Simulation summary

Formula	Symmetry	Theory	Remark	Bulk modulus [GPa]
LaMnCoGe₂	I4̄m2	PET-OMat-S (machine-learned potential)	not the ground state	93